Crystal & Space group & Method & Remark & Result \\
\hline
ScMgPd$_{6}$ & P4/mmm & HSE & doubtful: it includes the strain energy of another functional's geometry & formation enthalpy -0.8 eV/atom \\
BaCd$_{2}$AuZn & I4mm & HSE & - & calculated energy gap 0.0 eV \\